formula	system	method	remark	result
clean (111) surface of copper	reaction Ru(dmpd)2 → Ru(dmpd)* + dmpd* (Ru(dmpd)2 = bis(2,4-dimethylpentadienyl)ruthenium) at a full inhibitor layer of butanethiol (bound by BuSH → C4H9S* + ½ H2; 6.1 per nm²), less one molecule per cell,, supercell area of 1.48 nm²	optB88-vdW//r2SCAN+rVV10	not checked against measurements; a surface atom is drawn up, over an unknown barrier; from a constrained structure, not a true saddle; its electronic state is in doubt	transition-state energy relative to the separated reactants 4.06 eV; Ea from the adsorbed state 4.88 eV; ETS(inhibited) − ETS(uninhibited), each at its best site 3.29 eV
methylated amorphous SiO2 (a model of SiOCH), with 2.8 Si-CH3 and 1.4 OH per nm²	reaction C4H11O3Si* + H2 → Si(nBu)(OH)3 + H* at a full inhibitor layer of butyltrihydroxysilane (bound by Si(nBu)(OH)3 → SiC4H11O3* + H*; 2.8 per nm²), 1.45 nm² cell	optB88-vdW//r2SCAN+rVV10	r2SCAN+rVV10 missed its lab check on layers' densities and losses; one patch of a glass that a learned potential made; the slab may have a lower form	Ea from the adsorbed state 2.67 eV; transition-state energy relative to the separated reactants 2.54 eV; reaction energy from the separated reactants to the adsorbed products 1.45 eV; ΔE_rxn (separated reactants → separated products) 2.54 eV; ΔE_des (gaseous product) 1.09 eV
bare TiN(100)	Mo(CO)6 adsorbed on a full inhibitor layer of pivalic acid (bound by tBuCOOH → C5H9O2* + ½ H2; 3.9 per nm²), less one molecule per cell,, 1.78 nm² cell	transition-state theory on r2SCAN+rVV10	not checked against measurements; its electronic state is in doubt; with estimated vibrations	log10 of the molecular desorption rate constant in s⁻¹ at 150 °C 12.7
(0001)-oriented 4H-SiC whose topmost Si atoms each carry one chemisorbed H	reaction Si-H* + Hf(OtBu)4 → Si-OtBu* + HfH(OtBu)3 (Hf(OtBu)4 = tetrakis(tert-butoxo)hafnium), 1.56 nm² surface unit cell, gas-phase pressure of 10 Pa	transition-state theory on rev-vdW-DF2//r2SCAN+rVV10	this method missed its lab check on sticking probabilities; a lower path may exist; on the hexagonally stacked one of this polytype's two terraces; with estimated vibrations	common logarithm of the net per-site reaction rate in s⁻¹ at 150 °C, competition from other reactions ignored -35.1; common logarithm of the net per-site reaction rate in s⁻¹ at 250 °C, competition from other reactions ignored -29.6; common logarithm of the net per-site reaction rate in s⁻¹ at 350 °C, competition from other reactions ignored -25.8; common logarithm of the net per-site reaction rate in s⁻¹ at 450 °C, competition from other reactions ignored -23.1
bare a-HfO2	reaction Ru(dmbd)(CO)3 → RuC9H10O3* (in which its C bonds to the surface's O; Ru(dmbd)(CO)3 = tricarbonyl(2,3-dimethylbutadiene)ruthenium), supercell area of 1.19 nm²	ωB97M-V//r2SCAN+rVV10	not checked against measurements; one patch of a glass that a learned potential made	reaction energy from the separated reactants to the adsorbed products -1.48 eV
TiC(100) (clean surface)	reaction Mo(CO)6 → Mo(CO)5* + CO*, 1.21 nm² surface unit cell, gas-phase pressure of 10 Pa	transition-state theory on r2SCAN+rVV10	this method missed its lab check on sticking probabilities; the product can fall back, so it assumes a further step that takes 1 s; the saddle may be that of another motion	common logarithm of the net per-site reaction rate in s⁻¹ at 150 °C, competition from other reactions ignored 2.0; common logarithm of the net per-site reaction rate in s⁻¹ at 250 °C, competition from other reactions ignored -0.5; common logarithm of the net per-site reaction rate in s⁻¹ at 350 °C, competition from other reactions ignored -3.2; common logarithm of the net per-site reaction rate in s⁻¹ at 450 °C, competition from other reactions ignored -5.0
a-Al2O3 slab with 7.2 surface OH per nm²	reaction O-H* + WOCl4 → O-WOCl3* + HCl at a full inhibitor layer of (dimethylamino)trimethylsilane (bound by SiMe3(NMe2) + H* → SiC3H9* + C2H7N; 2.7 per nm²), less one molecule per cell,, supercell area of 1.11 nm²	HSE06-D3(BJ)//r2SCAN+rVV10	not checked against measurements; one patch of a glass that a learned potential made; the slab has a lower form	transition-state energy relative to the separated reactants -0.96 eV; Ea from the adsorbed state 0.56 eV; ETS(inhibited) − ETS(uninhibited), each at its best site 0.54 eV; reaction energy from the separated reactants to the adsorbed products -1.74 eV; ΔE_rxn (separated reactants → separated products) -1.48 eV
clean (0001) surface of ruthenium	H2 adsorbed on a full inhibitor layer of N,N-dimethylaniline (bound by PhNMe2 → C8H10N* + ½ H2; 1.9 per nm²), supercell area of 1.57 nm²	r2SCAN+rVV10	-	minimum H(molecule)–Ru(surface) distance 2.65 angstrom; net Bader charge on the adsorbed molecule -0.04 e
OH-terminated wz-CoO(0001), 5.7 bridge-bonded OH per nm², a model for cobalt's native oxide	bis(ethylcyclopentadienyl)ruthenium adsorbed on a full inhibitor layer of 3-hexyne (bound by hexyne + H* → C6H11*; 2.8 per nm²), 1.40 nm² surface unit cell, gas-phase pressure of 10 Pa	transition-state theory on HSE06-D3(BJ)//r2SCAN+rVV10	not checked against measurements; with estimated vibrations	log10 θeq of the intact molecule at 250 °C, neglecting reactions -8.9
bare Mo(110)	reaction ZnEt2 → ZnEt* + Et* (ZnEt2 = diethylzinc) at a full inhibitor layer of butanethiol (bound by BuSH → C4H9S* + ½ H2; 5.9 per nm²), less one molecule per cell,, 1.54 nm² cell	optB88-vdW//r2SCAN+rVV10	not checked against measurements	reaction energy from the separated reactants to the adsorbed products -1.13 eV
clean (110) surface of tungsten	reaction [C4H9S]* + Si(OH)(OtBu)3 → OH* + [C4H9S]Si(OtBu)3 (Si(OH)(OtBu)3 = tris(tert-butoxy)(hydroxy)silane) at a full inhibitor layer of butanethiol (bound by BuSH → C4H9S* + ½ H2; 6.1 per nm²), 1.48 nm² surface unit cell, gas-phase pressure of 10 Pa	transition-state theory on rev-vdW-DF2//r2SCAN+rVV10	not checked against measurements; a surface atom is drawn up, over an unknown barrier; an inhibitor lifts off the surface, over an unknown barrier; from a constrained structure, not a true saddle; the final products' energy is unknown; with estimated vibrations	common logarithm of the net per-site reaction rate in s⁻¹ at 150 °C, competition from other reactions ignored -141.8; common logarithm of the net per-site reaction rate in s⁻¹ at 250 °C, competition from other reactions ignored -115.6; common logarithm of the net per-site reaction rate in s⁻¹ at 350 °C, competition from other reactions ignored -97.7
Si(110), with one H on each top Si atom	reaction Si-H* + GeCl4 → Si-GeCl3* + HCl, 1.25 nm² cell	HSE06-D3(BJ)//r2SCAN+rVV10	r2SCAN+rVV10 missed its lab check on barriers	Ea from the adsorbed state 2.34 eV; transition-state energy relative to the separated reactants 1.91 eV
hydroxylated (0001) surface of hexagonal La2O3 with 10.0 OH groups per nm²	reaction O-H* + MoF6 → O-MoF5* + HF (with that O pulled off the surface in the product's settled form), 1.20 nm² surface unit cell, gas-phase pressure of 10 Pa	transition-state theory on r2SCAN+rVV10	this method missed its lab check on sticking probabilities; a higher saddle may lie on the way; an unconfirmed saddle; an upper limit; includes a surface proton's move; the slab has a lower form; the surface has many forms, and lower ones may exist	common logarithm of the net per-site reaction rate in s⁻¹ at 150 °C, competition from other reactions ignored -8.6; common logarithm of the net per-site reaction rate in s⁻¹ at 250 °C, competition from other reactions ignored -4.7; common logarithm of the net per-site reaction rate in s⁻¹ at 350 °C, competition from other reactions ignored -2.0; common logarithm of the net per-site reaction rate in s⁻¹ at 450 °C, competition from other reactions ignored -0.1
clean (111) surface of platinum	reaction Ru(dmpd)2 → C14H21Ru* + H* (by C-H scission; Ru(dmpd)2 = bis(2,4-dimethylpentadienyl)ruthenium), 1.07 nm² surface unit cell, gas-phase pressure of 10 Pa	transition-state theory on optB88-vdW//r2SCAN+rVV10	r2SCAN+rVV10 missed its lab check on sticking probabilities; a higher saddle may lie on the way; assumes that the H is carried off; its electronic state is in doubt; the adsorbed molecule has a nearly broken bond	common logarithm of the net per-site reaction rate in s⁻¹ at 150 °C, competition from other reactions ignored 0.5; common logarithm of the net per-site reaction rate in s⁻¹ at 250 °C, competition from other reactions ignored 3.0; common logarithm of the net per-site reaction rate in s⁻¹ at 350 °C, competition from other reactions ignored 4.0; common logarithm of the net per-site reaction rate in s⁻¹ at 450 °C, competition from other reactions ignored 4.1
amorphous WO3 with 4.1 OH per nm² (a model of tungsten's native oxide), carrying the product of O-H* + Ru(EtCp)(dmpd) → O-Ru(EtCp)* + Hdmpd	reaction Ru(EtCp)* + H2 → RuH* + EtCpH, 1.46 nm² surface unit cell, gas-phase pressure of 10 Pa	transition-state theory on rev-vdW-DF2//r2SCAN+rVV10	not checked against measurements; a lower path may exist; a structure isn't fully relaxed; one patch of a glass that a learned potential made; the precursor's own reaction is doubtful; the product can fall back, so it assumes a further step that takes 1 s; with estimated vibrations	common logarithm of the net per-site reaction rate in s⁻¹ at 150 °C, competition from other reactions ignored -12.7; common logarithm of the net per-site reaction rate in s⁻¹ at 250 °C, competition from other reactions ignored -12.4; common logarithm of the net per-site reaction rate in s⁻¹ at 350 °C, competition from other reactions ignored -12.3; common logarithm of the net per-site reaction rate in s⁻¹ at 450 °C, competition from other reactions ignored -12.2
Si0.5Ge0.5(100)-(2×1), with one H on each dimer atom	reaction Si-H* + RuO4 → Si-(RuO4·H)*, 1.22 nm² cell	r2SCAN+rVV10	one random arrangement of the alloy	H–O separation at the saddle point for the bond that forms 2.21 angstrom; O–Si separation at the saddle point for the bond that forms 2.21 angstrom; dTS(Si–H) of the bond cleaved in the reaction 1.50 angstrom; lower bound on ν_imag of the transition state 109 cm^-1; ZPE correction to ETS (reference: separated reactants) -0.02 eV
amorphous MoO3 with an OH density of 4.1 nm⁻², as a model of native Mo oxide	reaction MoCl5 → MoCl4* + Cl* at a full inhibitor layer of bis(dimethylamino)dimethylsilane (bound by SiMe2(NMe2)2 + H* → SiC4H12N* + C2H7N; 2.0 per nm²), 1.46 nm² surface unit cell, gas-phase pressure of 10 Pa	transition-state theory on rev-vdW-DF2//r2SCAN+rVV10	not checked against measurements; a product has no bond to the surface, and might desorb; a structure isn't fully relaxed; a surface atom is drawn up, over an unknown barrier; an unconfirmed saddle; one patch of a glass that a learned potential made; the product can fall back, so it assumes a further step that takes 1 s; with estimated vibrations	common logarithm of the net per-site reaction rate in s⁻¹ at 250 °C, competition from other reactions ignored -1.8; common logarithm of the net per-site reaction rate in s⁻¹ at 400 °C, competition from other reactions ignored -4.6; common logarithm of the net per-site reaction rate in s⁻¹ at 550 °C, competition from other reactions ignored -6.4
distorted bare cubic TaN(100) surface	reaction Hf(NMe2)4 → C8H23HfN4* + H* (by C-H scission, on the surface's metal atoms; Hf(NMe2)4 = tetrakis(dimethylamido)hafnium) at a full inhibitor layer of ethanol (bound by EtOH → C2H5O* + ½ H2; 7.8 per nm²), less one molecule per cell,, 1.54 nm² surface unit cell, gas-phase pressure of 10 Pa	transition-state theory on rev-vdW-DF2//r2SCAN+rVV10	not checked against measurements; its electronic state is in doubt; the ideal slab's distortion is peculiar to this cell; with estimated vibrations	Arrhenius activation energy at 250 °C, relative to the adsorbed state 2.41 eV; log10[k(250 °C)/s⁻¹] for the adsorbed precursor state reacting -16.6; log10 γ (γ = reaction probability per collision) at 250 °C -31.2
β-Si3N4(0001) with 6.0 Si-H and 6.0 NH per nm²	reaction Si-H* + MoCl5 → Si-Cl* + MoHCl4, 1.50 nm² cell, gas at 10 Pa	transition-state theory on optB88-vdW//r2SCAN+rVV10	r2SCAN+rVV10 missed its lab check on sticking probabilities; includes a rearrangement of the surface; the adsorbed molecule has a nearly broken bond; with estimated vibrations	common logarithm of the net per-site reaction rate in s⁻¹ at 150 °C, competition from other reactions ignored -5.7; common logarithm of the net per-site reaction rate in s⁻¹ at 250 °C, competition from other reactions ignored -4.9; common logarithm of the net per-site reaction rate in s⁻¹ at 350 °C, competition from other reactions ignored -4.4; common logarithm of the net per-site reaction rate in s⁻¹ at 450 °C, competition from other reactions ignored -4.0
Mo(110), with half a layer of O in threefold hollows (2×1) versus amorphous Si3N4 with 4.3 NH2 and 4.3 NH per nm²	initial uptake of MoF6 with no inhibitor, precursor at 10 Pa	transition-state theory on rev-vdW-DF2//r2SCAN+rVV10 (no better than guessing on published processes)	this method missed its lab check on sticking probabilities; first steps on ideal surfaces, not a film's selectivity; one patch of a glass that a learned potential made; the slab has a lower form; this approach missed its lab check on selectivity; uptake on O-covered Mo may be too high	log10 of the O/Mo-to-Si3N4 uptake rate ratio at 250 °C 2.2
hydroxyl-covered wurtzite ZnO(0001) (bridging OH coverage 5.6 nm⁻²)	reaction O-H* + MoF6 → O-MoF5* + HF (with that O pulled off the surface in the product's settled form), supercell area of 1.08 nm²	r2SCAN+rVV10	this method missed its lab check on barriers; the polar slab has an unscreened field; the saddle may be that of another motion	transition-state energy relative to the separated reactants -2.28 eV; greatest barrier out of a local minimum on the reaction path 1.25 eV
clean (110) surface of tantalum	reaction [C6H5N]H* + HfCl4 → [C6H5N]HfCl3* + HCl at a full inhibitor layer of aniline (bound by aniline → C6H6N* + ½ H2; 2.4 per nm²), 1.23 nm² surface unit cell, gas-phase pressure of 10 Pa	transition-state theory on optB88-vdW//r2SCAN+rVV10	not checked against measurements; with estimated vibrations	common logarithm of the net per-site reaction rate in s⁻¹ at 150 °C, competition from other reactions ignored -5.6; common logarithm of the net per-site reaction rate in s⁻¹ at 250 °C, competition from other reactions ignored -4.8; common logarithm of the net per-site reaction rate in s⁻¹ at 350 °C, competition from other reactions ignored -4.1
clean (001) surface of C54-type TiSi2	H2O adsorbed on a full inhibitor layer of acetylacetone (enol) (bound by Hacac → C5H7O2* + H*; 2.6 per nm²), 1.57 nm² surface unit cell, gas-phase pressure of 10 Pa	transition-state theory on rev-vdW-DF2//r2SCAN+rVV10	r2SCAN+rVV10 missed its lab check on layers' densities and losses; includes a rearrangement of the surface; the slab has a lower form	log10 θeq of the intact molecule at 250 °C, neglecting reactions -8.4
bare NiAl(110)	reaction Ru(EtCp)2 → C14H17Ru* + H* (by C-H scission; Ru(EtCp)2 = bis(ethylcyclopentadienyl)ruthenium) at a full inhibitor layer of aniline (bound by aniline → C6H6N* + ½ H2; 4.3 per nm²), 0.92 nm² cell, gas at 10 Pa	transition-state theory on rev-vdW-DF2//r2SCAN+rVV10	not checked against measurements; from a constrained structure, not a true saddle; with estimated vibrations	Arrhenius activation energy at 250 °C, relative to the adsorbed state 3.84 eV; log10[k(250 °C)/s⁻¹] for the adsorbed precursor state reacting -23.0; log10 γ (γ = reaction probability per collision) at 250 °C -35.7